compound; system; theory; remark; initial-state Ga 1s binding-energy shift (relative to its element's mean in the defect-free film) [eV]
amorphous InGaZnO4 (cooled at 3 K/ps); "Ga atom (neighbours O at 1.81, 1.83, 1.86 and 1.88 Å; nearest metal In at 2.91 Å), defect-free, quenched sample 2"; r2SCAN meta-GGA; "not checked against measurements; a learned potential made the glass"; -0.22